First-principles data

According to r2SCAN+U, Na2LiNiCl6 (P1) has a magnetic moment of 0.1 μB/atom. According to r2SCAN meta-GGA, barium aluminum oxide (BaAl2O4) (Pnma, No. 62) has a C44 of 21.0 GPa, a C55 of 81.3 GPa and a C66 of 52.3 GPa. At the r2SCAN meta-GGA level, molybdenum boride (Mo3B) (Cmcm, No. 63) shows an imaginary part of the interband dielectric function at 0.5 eV of 92, an imaginary part of the interband dielectric function at 0.75 eV of 65, an imaginary part of the interband dielectric function at 1 eV of 47, an imaginary part of the interband dielectric function at 1.25 eV of 41, an imaginary part of the interband dielectric function at 1.5 eV of 36 and an imaginary part of the interband dielectric function at 2 eV of 33. At the r2SCAN meta-GGA level, intermetallic YCoZn4 (F-43m, No. 216) shows an Y 4d projected DOS at the Fermi level (states/eV per Y atom) of 0.10, a Co 3d projected DOS at the Fermi level (states/eV per Co atom) of 0.20 and a Zn 3d projected DOS at the Fermi level (states/eV per Zn atom) of 0.002. At the r2SCAN+rVV10 level, KB5O7(OH)2·H2O (P21/c, No. 14) shows a mean atoms-in-molecules (AIM) basin volume for K of 19.3 Å^3, a mean atoms-in-molecules (AIM) basin volume for H of 1.6 Å^3, a mean atoms-in-molecules (AIM) basin volume for B of 1.4 Å^3 and a mean atoms-in-molecules (AIM) basin volume for O of 16.1 Å^3. According to r2SCAN meta-GGA, Ba3O6Te (P21/c, No. 14) has an energy above hull (E_hull) of 16 meV/atom, a cohesive energy Ec of 5.02 eV atom⁻¹, a ρ of 6.17 g/cm^3 and a ΔHf (incl. SOC) of -2.474 eV atom⁻¹. At the r2SCAN meta-GGA level, C2EuO6Tl (C2/c, No. 15) shows a density of states effective mass for electrons of 7.5 m_0, a Nc at room temperature of 5.1e+20 per cm³, an energy of the next same-spin conduction band above the lowest conduction band of 0.00 eV, an energy offset to the CBM of the other spin channel of 4.06 eV, a hole effective mass mh* of 2.4 m_0 and a density-of-states mass md* for holes of 2.3 m_0. At the r2SCAN meta-GGA level, intermetallic TiW2Cr (F-43m, No. 216) shows a magnetic moment of 0.0 μB/atom.